Computed values

Within r2SCAN, an O atom (bonded to 1 In and 2 Ga; 3.42 Å from the defect) at an O vacancy (charge +2; the missing O was bonded to 1 In and 2 Ga; nearest metals Ga at 2.2 Å, Ga at 2.3 Å, In at 2.5 Å, Ga at 2.8 Å and Ga at 3.6 Å) in amorphous indium gallium oxide with an atomic In:Ga ratio of 1:1 (remark: not checked against measurements; a learned potential made the glass; without the cell's charged background, about 0.2 eV higher per unit of positive charge; with the core hole its sign may differ) is found to have an initial-state O 1s core-level binding energy shift relative to the O average in the defect-free film of 0.66 eV and an initial-state ΔBE(O 1s) vs. the same atom without the defect of 0.52 eV. An O atom (bonded to 1 In, 1 Ga and 1 Zn; to 2 In, 1 Ga and 1 Zn without the defect; 3.48 Å from the defect) at interstitial H (charge -1; as a hydroxyl; nearest metals Ga at 2.4 Å, Ga at 2.5 Å, In at 2.6 Å, In at 2.9 Å and Ga at 3.3 Å) in amorphous In-Ga-Zn oxide (In:Ga:Zn = 3:2:1) was studied in LAK on r²SCAN geometries (remark: such values missed their lab check; a learned potential made the glass; metals trap two of the electrons, and in HSE06 such forms are almost never as stable as charge +1), where its C_Q(¹⁷O) equals 3.62 MHz. Ge–Ge bond scission in GeH(GeH₃)(OH)-GeH₃ (Ge cluster model) by aqueous HF₂⁻ in the presence of NH₄⁺ (3 extra explicit H2O, [preassociated etchant] = 1 M, direct route, no adduct) was studied in ωB97M-V/SMD//B3LYP-D4 (remark: this method missed its lab check), where its relative electronic energy of the pre-reactive complex (separated reactants set to zero) equals -36.6 kJ/mol, its electronic energy of the transition state relative to the separated reactants (Ge-F forms, Ge-Ge breaks and H transfer) equals 82.2 kJ/mol and its relative electronic energy of the product complex (separated reactants set to zero) equals -56.4 kJ/mol. solid Ti(C15H27N2)(C7H7) (C15H27N2 has SMILES CC(C)(C)c1nc(C(C)(C)C)c(C(C)(C)C)[n-]1, C7H7 has SMILES C1=CC=C[CH-]C=C1) (hypothetical molecular crystal built by substitution into the Zr analogue's structure, P21/c, 4 f.u. per primitive cell) was studied in rev-vdW-DF2, where its average length of the Ti–N bonds equals 2.281 Å, its average length of the Ti–C bonds equals 2.248 Å, its shortest intermolecular hydrogen–hydrogen contact distance equals 2.22 Å, its smallest intermolecular C–H separation equals 2.80 Å and its shortest intermolecular carbon–carbon contact distance equals 3.49 Å.